compound; space group; case; theory; remark; result
β-Si3N4; P63/m; interstitial Pt, in its lowest form at each charge; HSE06; not checked against measurements; "(0/-2) charge transition level above the VBM at -1.5% hydrostatic volume change 4.148 eV; (0/-2) charge transition level above the VBM at +1.5% hydrostatic volume change 4.134 eV; Fermi level above E_V at which the stable charge state changes between 0 and -2, with -2% biaxial strain in the (001) plane 4.085 eV; Fermi level above E_V at which the stable charge state changes between 0 and -2, with +2% biaxial strain in the (001) plane 4.169 eV; (0/-2) charge transition level above the VBM at -1% strain under uniaxial stress along [100], most favorable defect orientation 4.124 eV; (0/-2) charge transition level above the VBM at +1% strain under uniaxial stress along [100], most favorable defect orientation 4.139 eV"
Si; -; selenium–vacancy pair (SeSi–VSi), spin-polarized, total moment 1 μB at charge state +1 and 2 μB at charge state 0; HISS + one-dimensional multiphonon theory with HSE06 coupling; "the spin is unsure; the carrier changes its orbital on the way; from an extrapolated curve; other routes probably dominate; such values missed their lab check badly, and real capture can be far faster"; electron-capture cross section of the +1 charge state at room temperature, direct multiphonon process 6.6e-17 cm²
methylated amorphous SiO2 (a model of SiOCH), with 2.8 Si-CH3 and 1.4 OH per nm²; -; "reaction O-H* + Ru(acac)2(CO)2 → O-Ru(acac)(CO)2* + Hacac (Ru(acac)2(CO)2 = bis(acetylacetonato)dicarbonylruthenium) at a full inhibitor layer of (dimethylamino)trimethylsilane (bound by SiMe3(NMe2) + H* → SiC3H9* + C2H7N; 0.7 per nm²), 1.45 nm² cell"; rev-vdW-DF2//r2SCAN+rVV10; "not checked against measurements; from a constrained structure, not a true saddle; one patch of a glass that a learned potential made; the slab may have a lower form; the top may be a constrained point on the way into the layer"; "saddle-point energy relative to the isolated reactants 1.35 eV; increase in TS energy caused by the inhibitor, relative to the uninhibited surface, each at its best site 0.97 eV"
pristine AlN(101̄0); -; "surface Al atom (bonded to 3 N, and to O of the adsorbate; 0.1 Å above the adsorbate-free surface's top heavy atom) beside reacted MoO2Cl2 (split into ClMoO2 (on Al and N) and Cl (on Al)), 1.08 nm⁻² coverage"; PBEsol ΔSCF on r2SCAN+rVV10 geometries; "its lab check passed, but had no case like this; other products may be lower"; binding energy offset of the aluminum 2p3/2 photoemission peak from the substrate's own peak 0.77 eV
a-Zn₂SiO₄; -; reaction Zn-O + H2O → Zn-OH + H-O of one molecule with one Zn-O bond, for one 1.93 Å bond chosen for a low-energy transition state, attacked Zn bonded to 4 O, leaving O bonded to 1 Si and 2 Zn at 107° and 117° to that bond; r2SCAN+rVV10; "this method missed its lab check on reaction energies; a learned potential made the glass; other bonds change too; the search is unsure in glasses with a metal; the attacked bond doesn't fully break"; ΔE_rxn (vs. free molecule + empty glass, negative = favourable) -1.02 eV
Si₀.₅Ge₀.₅(100)-(2×1), one H on each dimer atom, with 6.5 H nm⁻² subsequently substituted by Cl; -; reaction H(surface) + 1/2 Cl2(g) → Cl(surface) + 1/2 H2(g), surface unit cell of 1.23 nm²; r2SCAN+rVV10; "this method missed its lab check on metals; one random arrangement of the alloy"; ΔE_r averaged over coverage from 0 to this value -1.67 eV
bare Cu(111); -; ordered monolayer of the thiol C10H5F17S (R-SH → RS* + ½ H2, R = 1H,1H,2H,2H-perfluorodecyl); BEEF-vdW on rev-vdW-DF2 geometries; "this kind of calculation missed its lab check; without the metal adatoms that real thiolates bind"; most stable coverage by energy per molecule (among 2.6, 3.04 and 3.64) 3.04 molecules/nm²
pair of neutral Mn and Os atoms in vacuum; -; lowest-lying electronic state obtained; scalar-relativistic r2SCAN; -; "energy separation of the two lowest-lying electronic configurations found at an internuclear distance of 0.3 Å 0.98 eV; energy separation of the two lowest-lying electronic configurations found at an internuclear distance of 0.4 Å 0.82 eV; energy separation of the two lowest-lying electronic configurations found at an internuclear distance of 0.45 Å 0.35 eV; energy separation of the two lowest-lying electronic configurations found at an internuclear distance of 0.5 Å 0.23 eV; energy separation of the two lowest-lying electronic configurations found at an internuclear distance of 0.6 Å 0.27 eV; energy separation of the two lowest-lying electronic configurations found at an internuclear distance of 0.7 Å 0.21 eV"
gas-phase negative ion formation via e⁻ + TaF₄(NCO) → TaF₃(NCO)⁻ + F; -; -; r2SCAN-D4//ωB97X-D3(BJ); not checked against measurements; 0 K thermochemical threshold energy 4.36 eV
gas-phase negative ion formation via e⁻ + SnOCl₂ → SnCl₂⁻ + O; -; -; CCSD(T)//ωB97X-D3(BJ); not checked against measurements; 0 K thermochemical threshold energy 0.80 eV
(111) surface of rhodium carrying 1.0 O per nm² on the terrace; -; etch step *Rh + *O → RhO(g) (the Rh is an adatom, and takes O from the terrace), surface unit cell of 0.99 nm²; r2SCAN+rVV10; r2SCAN+rVV10's magnetism here may be an artefact; "rhodium-oxygen distance in the transition-state geometry, for the bond that forms 2.32 Å; Rh-O distance at the transition state, a bond that the reaction breaks, shorter of two 2.01 Å; Rh–O distance at the saddle point, longer of two bonds broken by the reaction 2.25 Å; lower bound on ν‡, the imaginary frequency at the saddle point 166 cm-1"
an isolated pair of neutral S and Mo atoms; -; lowest electronic state found, relative to the separate atoms; scalar-relativistic Hartree-Fock; not checked against measurements; "interaction energy ΔE_int at 1.1 Å 75.47 eV; interaction energy ΔE_int at 1.2 Å 48.91 eV; interaction energy ΔE_int at 1.3 Å 31.42 eV; interaction energy ΔE_int at 1.4 Å 20.05 eV; interaction energy ΔE_int at 1.5 Å 12.50 eV; interaction energy ΔE_int at 1.6 Å 7.422 eV"
amorphous In₂O₃; -; "O atom (bonded to 4 In; 3.96 Å from the defect) at interstitial H (charge -1; as a hydroxyl; nearest metals In at 2.6 Å, In at 2.7 Å, In at 2.8 Å, In at 2.9 Å and In at 2.9 Å)"; HSE06 on r2SCAN geometries; "such values missed their lab check; a learned potential made the glass; it may ionize in a larger cell; metals trap two of the electrons, and in HSE06 such forms are almost never as stable as charge +1; includes a lasting rearrangement of the glass; the sign means little, as η is near 1"; ¹⁷O quadrupolar coupling constant C_Q 1.60 MHz
amorphous Ga-Zn oxide (Ga:Zn = 5:1); -; Ga atom (bonded to 4 O at 1.84 to 1.91 Å), defect-free, quenched sample 2; LAK on r2SCAN geometries; "such values missed their lab check; a learned potential made the glass"; nuclear quadrupole coupling constant C_Q of ⁷¹Ga 34.8 MHz
hydroxylated (010) surface of β-Ga₂O₃ with terminal and bridging OH densities of 5.8 and 5.8 nm⁻², respectively; -; reaction O-H* + SnMe(NMe2)3 → O-SnMe(NMe2)2* + HNMe2 (first ligand exchange), surface cell area 1.37 nm²; rev-vdW-DF2//r2SCAN+rVV10; "r2SCAN+rVV10 missed its lab check on barriers; a barrierless path may exist"; "transition-state energy relative to the adsorbed state 0.44 eV; energy of the transition state above the separated reactants -0.68 eV; ΔE‡_rev (adsorbed products) 0.88 eV; energetic span of the reaction path, desorption included (largest rise from any state to a later one) 0.89 eV"
Mo substituting for Si at the coincidence interface of tetragonal MoSi₂(110) with N-terminated TiN(111); -; interface area per antisite atom 0.71 nm², commensurate at 4:9 surface cells, 0.1° twist, TiN strains 0.9% / 0.6%; PBEsol; "the same calculation in r2SCAN missed its lab check; an idealized interface, with no sites tried inside the TiN; the fracture surfaces are metastable"; Rice–Wang change in the work of separation per antisite atom on the MoSi₂ fracture surface (negative if embrittling) -0.26 eV